Computed values

Task: estimate the DFT (LDA) result for wurtzite AlN co-doped with Mg (16.7% of cation sites) and Zr (16.7% of cation sites) ((0001) film, ε$_{xx}$ = ε$_{yy}$ = +2%, single SQS cell (Al$_{32}$Mg$_8$Zr$_8$N$_{48}$), lowest unconstrained switching pathway found, 48 f.u. switched) (remark: not checked against measurements).
Answer: switching barrier 48.9 meV per formula unit

Q: What does r2SCAN+rVV10 give for polar orthorhombic (Pca21) ZrO2 with La on 6.25% of the cation sites and Mo on 3.12% of the cation sites (stress-free, one quasi-random Zr29La2MoO64 cell, uniform polarization reversal through the tetragonal structure) (remark: not checked against measurements)?
A: The switching barrier is 21.0 meV per formula unit, the energy of the reversed state relative to the start, with the dopants left in place is -11.1 meV per formula unit and the spontaneous polarization (half the charge switched along c) is 50.2 μC/cm².

Task: estimate the DFT (LDA) result for polar orthorhombic (Pca21) HfO2 with S on 1.56% of the anion sites (stress-free, Hf32O63S cell, uniform polarization reversal with the polar and spacer layers swapping roles) (remark: not checked against measurements).
Answer: switching barrier 124.4 meV per formula unit, energy of the reversed state relative to the start, with the dopants left in place 24.4 meV per formula unit and spontaneous polarization (half the charge switched along c) 56.7 μC/cm²

Task: estimate the DFT-r2SCAN result for calcium-doped wurtzite ZnO (25% of cation sites) ((0001) film, ε$_{xx}$ = ε$_{yy}$ = 0%, single SQS cell (Zn$_{36}$Ca$_{12}$O$_{48}$), lowest unconstrained switching pathway found, 48 f.u. switched) (remark: not checked against measurements).
Answer: switching barrier 41.6 meV per formula unit

Task: estimate the r2SCAN+rVV10 result for polar orthorhombic (Pca21) Hf0.5Zr0.5O2 with La on 6.25% of the cation sites, Gd on 6.25% of the cation sites and compensating vacancies on 3.12% of the O sites (stress-free, one quasi-random Hf14Zr14La2Gd2O62 cell, lowest unconstrained path found for polarization reversal in 32 formula units) (remark: not checked against measurements).
Answer: switching barrier 81.8 meV per formula unit

Task: estimate the r2SCAN+rVV10 result for wurtzite GaN co-doped with Zn (6.25% of cation sites) and W (2.08% of cation sites) (stress-free, one Ga$_{44}$Zn$_3$WN$_{48}$ SQS, homogeneous ferroelectric reversal along the path through the layered-hexagonal nonpolar reference) (remark: not checked against measurements).
Answer: switching barrier 429.9 meV per formula unit, energy of the reversed state relative to the start, with the dopants left in place -3.4 meV per formula unit and spontaneous polarization (half the charge switched along c) 133.1 μC/cm²

Q: What does r2SCAN+rVV10 give for polar orthorhombic (Pca21) HfO2 with Sr on 3.12% of the cation sites and Mo on 3.12% of the cation sites (stress-free, one quasi-random Hf30SrMoO64 cell, uniform polarization reversal with the polar and spacer layers swapping roles) (remark: not checked against measurements; another path to the same state is lower)?
A: The switching barrier is 70.9 meV per formula unit.

Task: estimate the HSE06 on r2SCAN+rVV10 geometries result for the polar Pca2₁ phase of Hf$_{0.5}$Zr$_{0.5}$O$_2$ with 6.25 cat.% Sr and compensating vacancies on 3.12% of O sites ((111) film, ε$_{xx}$ = ε$_{yy}$ = 0%, single SQS cell (Hf$_{15}$Zr$_{15}$Sr$_2$O$_{62}$), lowest unconstrained switching pathway found, 32 f.u. switched) (remark: not checked against measurements).
Answer: switching barrier 34.5 meV per formula unit

Q: What does DFT-r2SCAN give for wz-Al$_{0.75}$Sc$_{0.25}$N with Si and compensating vacancies on 6.25% and 2.08% of the cation lattice sites, respectively (biaxially strained (-2%) (0001) film, single Al$_{32}$Sc$_{12}$Si$_3$N$_{48}$ SQS, coherent polarization reversal through the layered hexagonal phase) (remark: not checked against measurements)?
A: The switching barrier is 425.0 meV per formula unit, the energy of the reversed state relative to the start, with the dopants left in place is -1.5 meV per formula unit and the spontaneous polarization (half the charge switched along c) is 127.5 μC/cm².

Q: What does HSE06 on r2SCAN+rVV10 geometries give for wurtzite AlN with Hf on 6.25% of the cation sites and compensating vacancies on 2.08% of the cation sites ((0001) film at 0% biaxial strain, one quasi-random Al44Hf3N48 cell, uniform polarization reversal through the layered hexagonal structure) (remark: not checked against measurements)?
A: The switching barrier is 351.0 meV per formula unit.

Task: estimate the HSE06 on r2SCAN+rVV10 geometries result for Se-for-anion substituted Pca21 ZrO$_2$, 1.56% of the anion sites (Zr$_{32}$O$_{63}$Se cell at zero stress, coherent polarization reversal via the tetragonal structure) (remark: not checked against measurements; the tetragonal structure is distorted).
Answer: switching barrier 49.7 meV per formula unit

Task: estimate the DFT (LDA) result for yttrium-doped wurtzite AlN (33.3% of cation sites) ((0001) film, ε$_{xx}$ = ε$_{yy}$ = 0%, single SQS cell (Al$_{32}$Y$_{16}$N$_{48}$), lowest unconstrained switching pathway found, 48 f.u. switched) (remark: not checked against measurements).
Answer: switching barrier 31.7 meV per formula unit

Task: estimate the HSE06 on r2SCAN+rVV10 geometries result for hexagonal wurtzite Al$_{0.67}$Sc$_{0.33}$N with a cation-site Hf fraction of 4.17% and an anion-site C fraction of 4.17% (0 GPa, one Al$_{30}$Sc$_{16}$Hf$_2$C$_2$N$_{46}$ quasirandom supercell, lowest of the unconstrained ferroelectric switching paths found, 48 formula units) (remark: not checked against measurements).
Answer: switching barrier 56.7 meV per formula unit

Q: What does DFT-r2SCAN give for the polar Pca2₁ phase of Hf$_{0.5}$Zr$_{0.5}$O$_2$ with 3.12 cat.% Zn and compensating vacancies on 1.56% of O sites ((111) film, ε$_{xx}$ = ε$_{yy}$ = -2%, single SQS cell (Zr$_{16}$Hf$_{15}$ZnO$_{63}$), lowest unconstrained switching pathway found, 32 f.u. switched) (remark: not checked against measurements)?
A: The switching barrier is 26.5 meV per formula unit.

Q: What does DFT-PBEsol give for wurtzite AlN co-doped with Mg (8.33% of cation sites) and Zr (8.33% of cation sites) ((0001) film, ε$_{xx}$ = ε$_{yy}$ = +3%, single SQS cell (Al$_{40}$Mg$_4$Zr$_4$N$_{48}$), lowest unconstrained switching pathway found, 48 f.u. switched) (remark: not checked against measurements)?
A: The switching barrier is 60.4 meV per formula unit.

Task: estimate the HSE06 on r2SCAN+rVV10 geometries result for polar orthorhombic ZrO$_2$ (space group Pca2_1) with 6.25% of the cations replaced by Ba and 12.5% by Ta (stress-free, one SQS (Zr$_{26}$Ta$_4$Ba$_2$O$_{64}$), homogeneous switching, polar layers become spacers and spacers become polar) (remark: not checked against measurements).
Answer: switching barrier 31.0 meV per formula unit

Q: What does r2SCAN+rVV10 give for the polar Pca2₁ phase of Hf$_{0.5}$Zr$_{0.5}$O$_2$ with 12.5 cat.% Sc and compensating vacancies on 3.12% of O sites ((001)-oriented film at -2% epitaxial strain, biaxial, one Hf$_{14}$Zr$_{14}$Sc$_4$O$_{62}$ special quasirandom structure, uniform switching through the t-phase) (remark: not checked against measurements; the polar phase is strongly distorted)?
A: The switching barrier is 23.8 meV per formula unit, the energy of the reversed state relative to the start, with the dopants left in place is 11.2 meV per formula unit and the spontaneous polarization (half the charge switched along c) is 44.0 μC/cm².

Task: estimate the HSE06 on r2SCAN+rVV10 geometries result for polar orthorhombic Hf$_{0.5}$Zr$_{0.5}$O$_2$ with Ce substituting for 12.5% of the cations ((001) film, -2% biaxial strain, Hf$_{14}$Zr$_{14}$Ce$_4$O$_{64}$ SQS cell, homogeneous polarization switching via Pbcm with O crossing the cation planes) (remark: not checked against measurements).
Answer: switching barrier 156.9 meV per formula unit

Task: estimate the HSE06 on r2SCAN+rVV10 geometries result for Pca2₁ Hf$_{0.5}$Zr$_{0.5}$O$_2$ with 3.12% Sc on cation sites and 1.56% F on anion sites (stress-free, one SQS (Zr$_{16}$Hf$_{15}$ScO$_{63}$F), homogeneous switching, polar layers become spacers and spacers become polar) (remark: not checked against measurements; may be too low, as this method's own top may lie elsewhere; another path to the same state is lower).
Answer: switching barrier 55.4 meV per formula unit

Task: estimate the HSE06 on r2SCAN+rVV10 geometries result for polar orthorhombic ZrO$_2$ (space group Pca2_1) with 6.25% of the cations replaced by Al and 3.12% by W (0 GPa, one Zr$_{29}$Al$_2$WO$_{64}$ quasirandom supercell, lowest of the unconstrained ferroelectric switching paths found, 32 formula units) (remark: not checked against measurements).
Answer: switching barrier 6.2 meV per formula unit

Task: estimate the DFT-PBEsol result for Pca2₁ ZrO$_2$ with 6.25% La on cation sites and 3.12% F on anion sites (stress-free, single Zr$_{30}$La$_2$O$_{62}$F$_2$ special quasirandom structure, collective polarization reversal through the Pbcm intermediate with oxygen crossing the cation planes) (remark: not checked against measurements).
Answer: switching barrier 136.4 meV per formula unit, energy of the reversed state relative to the start, with the dopants left in place 4.8 meV per formula unit and spontaneous polarization (half the charge switched along c) 66.5 μC/cm²

Task: estimate the r2SCAN+rVV10 result for polar orthorhombic HfO$_2$ (space group Pca2_1) with 6.25% of the cations replaced by Sc and 6.25% by V (stress-free, single Hf$_{28}$Sc$_2$V$_2$O$_{64}$ special quasirandom structure, collective polarization reversal through the Pbcm intermediate with oxygen crossing the cation planes) (remark: not checked against measurements).
Answer: switching barrier 133.2 meV per formula unit, energy of the reversed state relative to the start, with the dopants left in place 2.3 meV per formula unit and spontaneous polarization (half the charge switched along c) 78.2 μC/cm²

Task: estimate the DFT (LDA) result for wurtzite AlN with Sr on 12.5% of the cation sites and Ge on 12.5% of the cation sites (stress-free, one quasi-random Al36Sr6Ge6N48 cell, uniform polarization reversal through the layered hexagonal structure) (remark: not checked against measurements).
Answer: switching barrier 293.1 meV per formula unit, energy of the reversed state relative to the start, with the dopants left in place -12.0 meV per formula unit and spontaneous polarization (half the charge switched along c) 128.2 μC/cm²

Q: What does DFT (LDA) give for polar orthorhombic (Pca21) ZrO2 with Ca on 6.25% of the cation sites and W on 6.25% of the cation sites (stress-free, one quasi-random Zr28Ca2W2O64 cell, lowest unconstrained path found for polarization reversal in 32 formula units) (remark: not checked against measurements)?
A: The switching barrier is 16.9 meV per formula unit.